Computed values

| Compound | Symmetry | System | Method | Remark | Result |
|---|---|---|---|---|---|
| amorphous SiO2 with 4.1×10¹⁴ OH/cm² | - | reaction O-H* + Ru(tmm)(CO)3 → O-Ru(CO)3(tmm·H)* (Ru(tmm)(CO)3 = tricarbonyl(trimethylenemethane)ruthenium) at a full inhibitor layer of pivalic acid (bound by tBuCOOH + OH* → C5H9O2* + H2O; 2.8 per nm²), less one molecule per cell,, 1.45 nm² supercell, gas pressure 10 Pa | transition-state theory on ωB97M-V//r2SCAN+rVV10 | not checked against measurements; an unconfirmed saddle; one patch of a glass that a learned potential made; the product can fall back, so it assumes a further step that takes 1 s; the slab has a lower form; with estimated vibrations | log10 of the net turnover frequency in s⁻¹ at 150 °C, neglecting competing reactions -10.7; log10 of the net turnover frequency in s⁻¹ at 250 °C, neglecting competing reactions -9.1; log10 of the net turnover frequency in s⁻¹ at 350 °C, neglecting competing reactions -9.6 |
| self-trapped-hole peroxide state (q = +2) in a-In-Ga-Zn-O with In:Ga:Zn = 2:1:1 | - | located within a few Å of an O atom contributing to the VBM, whose bonds were originally 1.90 Å to Zn, 1.97 Å to Ga and 2.05 Å to In | HISS | a learned potential made the glass; not checked against measurements, and a related check on crystals missed; one site in one model | (2+/0) transition level below the conduction band 1.97 eV; (2+/0) transition level above the valence band 1.39 eV |
| ZnO | P63mc | threading screw (c-type) dislocation, Burgers vector [0001], line along [0001], lowest core structure found, dipole array with cores 19 Å apart | DFT (r2SCAN) | not checked against measurements; the double 6 ring is named only for its starting structure | minimum Zn-O bond length in the core 1.87 Å; largest Zn–O bond distance in the core region 2.15 Å |
| the reaction CH3C(N)NC(CH2)CH2O* → CH3C(N)NC(CH2)CH2* + O* on Cu(111) | - | - | RPBE//rev-vdW-DF2 | - | intrinsic activation energy of the surface step, from the adsorbed reactant 1.15 eV |
| amorphous In-Ga-Zn oxide (In:Ga:Zn = 5:1:3) | - | O atom (bonded to 1 In, 1 Ga and 2 Zn; 3.70 Å from the defect) at an O vacancy (charge 0; the missing O was bonded to 2 In and 2 Zn; nearest metals Zn at 1.7 Å, Zn at 1.8 Å, In at 2.4 Å, In at 2.7 Å and Zn at 2.7 Å) | DFT (r2SCAN) | such values missed their lab check; a learned potential made the glass | ¹⁷O NMR quadrupolar coupling parameter C_Q -1.49 MHz; quadrupolar asymmetry 0.59 |
| single Mo adatom on the Ta_0.75In_0.25 top layer of Ta(110) | - | - | transition-state theory on PBEsol with r2SCAN+rVV10's prefactor | not checked against measurements; the added element's arrangement is assumed | hopping rate per path in the easiest direction at 25 °C 9.2e-16 s⁻¹; hopping rate per path in the easiest direction at 100 °C 3.8e-10 s⁻¹; hopping rate per path in the easiest direction at 250 °C 0.00096 s⁻¹; hopping rate per path in the easiest direction at 400 °C 3.4 s⁻¹ |
| diamond cubic Si | Fd-3m | carbon–carbon complex (C_i–C_Si), charge -1, spin 1/2, about C2v symmetry, nucleus: Si with 4 Si at 2.34 to 2.36 Å, 3.43 Å from the atom with the most spin, mean of 4 alike | r2SCAN on HSE06 geometries | - | N↑ − N↓ in the atom's Voronoi cell 0.027 electrons |
| gaseous Co(MeCp)(CO) | - | name: carbonyl(methylcyclopentadienyl)cobalt | PBE0-D3(BJ)//ωB97X-D3(BJ) | not checked against measurements; the double hybrid and the other functionals disagree | vertical EA 0.33 eV |
| 8-formula-unit SrTiO3 perovskite supercell with 4 Ca substituted for Sr | - | (110) layer, ε_biaxial = 0%, one quasi-random configuration, SG Pm, pseudocubic setting with a ≤ b | r2SCAN+rVV10 | this method missed its lab check; the perovskite cell's tilts and polarity may come from its cation order; for one orientation of the dopants; the cell is polar, so this may be a frozen ferroelectric's response; r2SCAN+rVV10 missed a lab check of how strain shifts anatase's soft mode; omits the quantum motion that keeps real SrTiO3 non-polar | soft phonon frequency for polarization along a 54 1/cm; soft TO mode frequency for E ∥ b 58 1/cm; frequency of the c-polarised soft phonon 93 1/cm; relative contribution of the soft mode to the lattice dielectric constant along a 0.71; ratio of the soft-mode dielectric strength to the ionic permittivity along b 0.12; soft-mode share of the c-axis lattice permittivity 0.68 |
| pristine Ru(0001) | - | band of the antisymmetric Mo-O stretch of O bonded to Mo and Ru (one mode per cell) at the reacting site after the step MoO2Cl2 → MoO2Cl* + Cl*, cell covering 1.0 square nanometres | DFT (PBEsol) | the product may have lower forms | mean bond distance of the stretching bonds 1.782 Å |
| fragmentation of surface-bound Mo((CH3)3CN)2 into the adsorbates Mo((CH3)3CN) and (CH3)3CN on the molybdenum (321) face | - | - | rev-vdW-DF2 | - | TS Mo···N distance (bond cleavage) 2.89 Å; abs(ν_imag) at the TS, rigid slab 168 1/cm; net Bader charge on the adsorbate in the activated complex -1.52 e; zero-point energy correction to the forward activation energy -0.02 eV |
| the reaction Al(CH3CH(CH2)CH3)2* + Ta(CH3)3Cl2* → Al(CH3CH(CH2)CH3)2Cl* + Ta(CH3)3Cl* on Al-terminated Al3Ta(110) | - | - | optB88-vdW//rev-vdW-DF2 | this method puts whole depositions too far uphill; an adsorbed state has a lower form, perhaps behind a barrier; a pose with a barely broken bond is lower | reaction energy E_rxn, non-interacting separate adsorbates -2.00 eV |
| zinc-blende ZnSe | - | magnesium replacing zinc (Mg_Zn), uncharged | DFT (r2SCAN) | - | Mg displacement from the ideal lattice site 0.00 Å |
| hydroxylated monoclinic HfO2(-111), with 2.3 terminal OH and 2.3 bridging OH per nm² | - | reaction O-H* + SiH3(NSi2H6) → O-SiH3* + disilazane (first ligand exchange), 1.31 nm² cell | HSE06-D3(BJ)//r2SCAN+rVV10 | not checked against measurements; other bonds change too | reaction energy ΔE, separated reactants → separated products -0.55 eV; energy of the adsorbed products relative to the separated reactants, before desorption -1.19 eV; energy required to desorb the gaseous product 0.64 eV |
| anatase-type TiO2 | - | (100) film at +1% biaxial strain, space group Imma, the ideal anatase cell's axes | PBEsol on r2SCAN+rVV10 geometries | this method missed its lab check | high-frequency dielectric constant along a 6.97; bb component of the electronic dielectric tensor 6.76; c-axis electronic dielectric constant 6.29 |
| one Pd atom on free-standing monolayer 1H-WSe2 with two neighbouring Se vacancies in the upper face | - | - | HSE06+rVV10 on r2SCAN+rVV10 geometries | not checked against measurements | penetration barrier from above, relative to the landing site 4.70 eV; out-of-plane diffusion barrier across the sheet from the bottom side, from the landing site 2.37 eV |
| a-In–Ga–Zn–O with cation ratio In:Ga:Zn = 10:1:1 | - | O atom (bonded to 3 In; 3.79 Å from the defect) at interstitial H (charge -1; as H on metal; nearest metals In at 1.8 Å, In at 2.7 Å, In at 2.7 Å, In at 3.1 Å and In at 3.1 Å) | LAK on r2SCAN geometries | such values missed their lab check; a learned potential made the glass; usually not the lowest form at this charge | ¹⁷O NMR quadrupolar coupling parameter C_Q 4.56 MHz |
| gas-phase electron-impact dissociative ionization e + TiOF2 → TiF2⁺ + O + 2e | - | - | PBE0-D3(BJ)//ωB97X-D3(BJ) | not checked against measurements | thermochemical onset at 0 K 14.37 eV |
| nitrogen substituting for oxygen in amorphous Ga2O3 | - | for E_F at the conduction band minimum and ½N2 and ½O2 reservoirs, at the oxygen site formerly bound to gallium at 1.86, 1.89 and 1.96 Å | DFT (r2SCAN) | a learned potential made the glass; not checked against measurements, and a related check on crystals missed; a single hole may be bound too weakly; one site in one model | formation energy of the defect in the 0 charge state 4.46 eV |
| BH3(ads) → BH2(ads) + H(ads) on the Ni(111) surface | - | - | r2SCAN+rVV10//rev-vdW-DF2 | not checked against measurements | reaction energy E_rxn, non-interacting separate adsorbates 0.09 eV |
| CH2CHC(O)CHCC/Rh(211) adsorption system | - | - | r2SCAN+rVV10//rev-vdW-DF2 | the same calculation in rev-vdW-DF2 missed its lab check; the slab's lower magnetic state isn't used | formation energy relative to CH4(g), H2O(g) and H2(g) 6.21 eV |
| N(CH3)3(ads) → CH3N(CH2)CH3(ads) + H(ads) on NiAl(110) with mixed Al/Ni termination | - | - | optB88-vdW//rev-vdW-DF2 | not checked against measurements | reaction energy E_rxn, non-interacting separate adsorbates 0.58 eV |
| Si (001) (clean, 2x1, top 3 layers Ge) | - | reaction Ge2H6(g) → GeH3* + GeH3* (dissociative adsorption; the two halves go to facing atoms of two dimer rows) at whichever two nearby dimer atoms give the lowest path (bare Ge and bare Ge), cell cross-section 2.36 nm² parallel to the surface | transition-state theory on rev-vdW-DF2//r2SCAN+rVV10 | r2SCAN+rVV10 missed its lab check on barriers | log10 of the number of barrier crossings per second per free site from the gas at 1 Torr, 400 °C -0.5; log10 of the number of barrier crossings per second per free site from the gas at 1 Torr, 600 °C 0.0; log10 of the number of barrier crossings per second per free site from the gas at 1 Torr, 800 °C 0.4; log10 of the number of barrier crossings per second per free site from the gas at 1 Torr, 1000 °C 0.6; base-10 logarithm of the rate constant (s⁻¹) at 400 °C, with the adsorbed state as the initial state 6.7; base-10 logarithm of the rate constant (s⁻¹) at 600 °C, with the adsorbed state as the initial state 7.9 |
| aqueous silicon–hydrogen bond oxidation in the SiH2(SiH3)–H cluster model of Si with H2O2 as the oxidizer | - | one-step oxidation pathway at c_etchant = 1 M, model with 3 additional explicit H₂O | ωB97M-V/C-PCM//B3LYP-D4 | this method missed its lab check | activation free energy at 25 °C (largest rise from the reactants or any earlier minimum) 148.0 kJ mol⁻¹; log10 of the reaction rate per bond in 1/s from the Eyring equation at 25 °C with 1 M etchant -13.1 |
| fluorinated rutile SnO2(110), with 4.7 terminal F and 4.7 bridging F per nm² | - | etch step *SnF + *O + HF(g) + HF(g) → *SnF-F + *O-H + HF(g) (HF splitting its H-F bond over SnF and O, with a second HF as the proton's relay), computational cell spanning 1.29 nm² in the surface plane | HSE06-D3(BJ)//r2SCAN+rVV10 | sensitive to the slab's thickness | theoretical thin-slab bandgap (before the etch step, surface states included) 3.25 eV; slab HOMO energy vs. vacuum before the reaction step -10.97 eV; E_LUMO − E_vac of the slab before reaction -7.72 eV |
| the gas-phase protolysis TaF5 + CH3CH(CH3)OH → Ta(CH3CH(CH3)O)F4 + HF | - | - | transition-state theory with Eckart tunneling on PW6B95-D3(BJ)//ωB97X-D3(BJ) | the same calculation in ωB97M-V missed its lab check on rates; overstated, as the saddle lies below the reactants | log₁₀[k_∞(100 °C)/(cm³ molec⁻¹ s⁻¹)] -13.6; log₁₀[k_∞(200 °C)/(cm³ molec⁻¹ s⁻¹)] -13.9; log₁₀[k_∞(300 °C)/(cm³ molec⁻¹ s⁻¹)] -14.1; log₁₀[k_∞(400 °C)/(cm³ molec⁻¹ s⁻¹)] -14.2 |
| gaseous AlCl(SMe) | - | name: chloro(methanethiolato)aluminium | ωB97X-D3(BJ) | - | Al–Cl distance 2.113 Å; Al–S distance 2.175 Å; θ_Cl-Al-S 116 degrees |
| N_i in an a-HfO2 stack between TiN(111) electrodes with 5.2 O/nm² in excess | - | 1.6 Å from the outermost electrode layer at interface 1, areal density 8.6×10¹³ cm⁻² | DFT (PBEsol) | one site in one model; the defect moves or rebonds away from this site; includes a wider rearrangement of the stack; not checked against measurements | E_form (E_F = electrode Fermi level, μ referenced to molecular N2) -3.43 eV |
| molecular N2 at an interstitial site in a-InGaZnO4 | - | defect charge 0, in molecular form as N2, without metal–nitrogen bonding | DFT (r2SCAN) | a learned potential made the glass | nitrogen–nitrogen bond length 1.093 Å; highest harmonic frequency from a partial Hessian of the defect atoms only 2409 1/cm; mean q_Bader of that N -0.03 e |
| a Si dangling bond (backed by three C) near the interface of SiO2 on 4H-SiC(11-20) | - | 0.8 Å into the 4H-SiC from interface 2 | hybrid DFT (HSE06) | one site in one model; this method failed its lab check | vertical (0 → -1) level relative to the valence band maximum of 4H-SiC 3.51 eV; Franck-Condon shift in the final state of the 0 → -1 charge transition 0.57 eV; vertical (-1 → 0) level relative to the valence band maximum of 4H-SiC 2.15 eV; Franck-Condon shift in the final state of the -1 → 0 charge transition 0.79 eV; ΔQ between the relaxed geometries of charge states 0 and -1 1.8 amu^½ Å |
| reaction NbH3Cp2* + H* → NbH3(Cp)* + CpH* on Si-terminated NbSi2(10-12) | - | - | optB88-vdW//rev-vdW-DF2 | this method puts whole depositions too far uphill; the surface itself rearranges | reaction energy E_rxn, non-interacting separate adsorbates -1.31 eV |
| elementary step SiFN(CH3)2* + * → SiN(CH3)2* + F* on CoSi2(111) with Si termination | - | - | rev-vdW-DF2 | not checked against measurements | reaction energy E_rxn, non-interacting separate adsorbates 0.41 eV |